Computed values

When Mo(C6H6) adsorbed on Mo(110) is calculated with rev-vdW-DF2, the d<sub>min</sub>(Mo_ads-Mo_surf) is 2.39 Å, the minimum adsorbate–surface C–Mo distance is 2.19 Å, the largest C-C bond length inside the adsorbate is 1.48 Å, the intra-adsorbate Mo–C bond length is 2.46 Å and the intra-adsorbate Mo–H bond length is 2.12 Å.

When Mo(HCl)(NH2)Cl4 adsorbed on Mo/N-terminated β-Mo2N(001) is calculated with rev-vdW-DF2 (remark: some starts fell apart, so it may be short-lived), the d<sub>min</sub>(Mo_ads-Mo_surf) is 2.96 Å, the minimum adsorbate–surface Cl–Mo distance is 2.52 Å, the maximum Mo-Cl bond length within the adsorbate is 2.66 Å, the intra-adsorbate Cl–H bond length is 1.43 Å and the intra-adsorbate Mo–N bond length is 1.93 Å.